{"formula": "Si: silicon with 2 Sb added and 1 Si removed, in charge state +1, structure 54ffbc", "xc": "r2SCAN", "energy from the start [eV]": 0.00}